With GGA-PBEsol, we obtain for WAs (P63mc) a density of 12.73 g/cm³, a mean distance to the nearest neighbour of 2.537 Å, a lattice constant a of 2.970 Å, a lattice constant c of 8.838 Å and a mean distance from the As site to its 4 nearest neighbours of 2.544 Å.
With PET-OMat-S (machine-learned potential), we obtain for WMo2 (P-3m1, #164) (under uniaxial strain of +3% in the [0001] direction, other dimensions fixed) an energy relative to the unstrained cell of 16.84 meV/atom and a uniaxial stress, positive in tension of 10.80 GPa.
Calculations on ordered Ge0.5Si0.5O2 (P-6m2, #187) with HSE yield a computed smallest direct gap of 6.332 eV.
With PET-OMat-S (machine-learned potential), we obtain for ordered In0.75Ga0.25N (Pm, #6) (ε_[010] = +1.6%, uniaxial) an energy relative to the unstrained cell of 2.002 meV/atom and a uniaxial stress, positive in tension of 2.627 GPa.